| Compound | Symmetry | Case | Theory | Remark | Result |
|---|---|---|---|---|---|
| YScCu2Ga2 | P-3m1 | - | vdW-DF-cx | - | density of states within about 0.2 eV of the Fermi level 0.513 states/eV per atom |
| cubic PtAg3 | Pm-3m | +1% uniaxial strain parallel to [001] | DFT (r2SCAN) | - | density of states within about 0.2 eV of the Fermi level 0.289 states/eV per atom; mean Fermi velocity 9.859 10⁵ m/s; energy relative to the unstrained cell 0.409 meV/atom; uniaxial stress, positive in tension 0.759 GPa |
| hexagonal MgHf2C | P6_3/mmc | - | optB88-vdW | - | density of states within about 0.2 eV of the Fermi level 0.667 states/eV per atom |
| tetragonal LaRhGa5 | P4/mmm | - | MS1 | - | density of states within about 0.2 eV of the Fermi level 0.302 states/eV per atom |
| hexagonal CuAg | P6/mmm | - | DFT (PBEsol) | - | density of states within about 0.2 eV of the Fermi level 0.316 states/eV per atom; shear modulus (Hill average) 33.16 GPa; Young's modulus (Hill average) 90.22 GPa; elastic constant C11 169.8 GPa; elastic constant C12 98.10 GPa; elastic constant C13 66.17 GPa |
| tetragonal WRu2Ni | P4/mmm | - | DFT (PBEsol) | - | density of states within about 0.2 eV of the Fermi level 0.595 states/eV per atom; mean Fermi velocity 4.557 10⁵ m/s; shear modulus (Hill average) 167.0 GPa; Young's modulus (Hill average) 426.3 GPa; elastic constant C11 490.5 GPa; elastic constant C12 193.5 GPa |
| monoclinic MnRh2 | C2/m | - | DFT (PBEsol) | not the ground state | density of states within about 0.2 eV of the Fermi level 1.264 states/eV per atom; spin polarisation near the Fermi level 37.16 %; shear modulus (Hill average) 128.6 GPa; Young's modulus (Hill average) 320.9 GPa; largest spin moment on one atom 2.810 μB; Poisson's ratio (Hill average) 0.248 |
| inverse Heusler Mn2RuSn | F-43m | - | TM | - | density of states within about 0.2 eV of the Fermi level 0.951 states/eV per atom; mean Fermi velocity 2.162 10⁵ m/s; spin polarisation near the Fermi level -48.73 %; largest spin moment on one atom 3.453 μB |
| trigonal SrMgCu2Hg2 | P-3m1 | - | r²SCAN-L | - | density of states within about 0.2 eV of the Fermi level 0.420 states/eV per atom |
| AlB3P2Bi2 | Cmm2 | - | DFT (r2SCAN) | - | density of states within about 0.2 eV of the Fermi level 0.297 states/eV per atom |
| tetragonal PtPd | I4_1/amd | - | DFT (r2SCAN) | - | density of states within about 0.2 eV of the Fermi level 1.856 states/eV per atom; mean Fermi velocity 2.884 10⁵ m/s; Drude plasma energy (mean over directions) 6.347 eV; Drude plasma energy (in the basal plane) 6.706 eV; Drude plasma energy (along c) 5.559 eV; resistivity times mean free path, ρλ (mean over directions) 4.962 10⁻¹⁶ Ω m² |
| hexagonal Ru5Cu3 | P-6m2 | - | SCAN | - | density of states within about 0.2 eV of the Fermi level 0.680 states/eV per atom |
| Ba2Cu3S5 | Cmmm | - | DFT (r2SCAN) | - | density of states within about 0.2 eV of the Fermi level 0.320 states/eV per atom |
| orthorhombic VW3 | Immm | - | SOGGA | - | density of states within about 0.2 eV of the Fermi level 0.412 states/eV per atom; mean Fermi velocity 7.037 10⁵ m/s; energy relative to the Fm-3m structure 5.66 meV/atom |
| rhombohedral PtAl4 | R-3m | - | hybrid DFT (HSE06) | - | density of states within about 0.2 eV of the Fermi level 0.321 states/eV per atom |
| trigonal Ge3S2Se3Te | P3m1 | - | HSE12s+SOC | - | density of states within about 0.2 eV of the Fermi level 0.244 states/eV per atom |
| Zr2GeC | R3m | - | r²SCAN-L | - | density of states within about 0.2 eV of the Fermi level 0.463 states/eV per atom; mean Fermi velocity 4.989 10⁵ m/s |
| C3Si5 | R3m | - | SCAN | - | density of states within about 0.2 eV of the Fermi level 0.144 states/eV per atom |
| tetragonal LaRhAsF | P4/nmm | - | r²SCAN+SOC | - | density of states within about 0.2 eV of the Fermi level 0.423 states/eV per atom |
| tetragonal MgHf2Au3 | P4/mmm | - | N12 | - | density of states within about 0.2 eV of the Fermi level 0.773 states/eV per atom |
| cubic VRhSb | F-43m | at p = 7.5 GPa | hybrid DFT (HSE06) | - | density of states within about 0.2 eV of the Fermi level 0.433 states/eV per atom; spin polarisation near the Fermi level 49.94 %; largest spin moment on one atom 1.416 μB |
| PdAu2Zn | I-4m2 | on the lattice of NiAu2Zn | hybrid DFT (HSE06) | - | density of states within about 0.2 eV of the Fermi level 0.195 states/eV per atom; mean Fermi velocity 13.59 10⁵ m/s |
| SrPt2B2N | I4/mmm | at 5 GPa | DFT (r2SCAN) | - | density of states within about 0.2 eV of the Fermi level 0.234 states/eV per atom |
| P | P2/m | +1% uniaxial strain along [010], other dimensions held | HSE06+D3(BJ) | - | density of states within about 0.2 eV of the Fermi level 0.002 states/eV per atom; energy relative to the unstrained cell 1.280 meV/atom; uniaxial stress, positive in tension 2.248 GPa |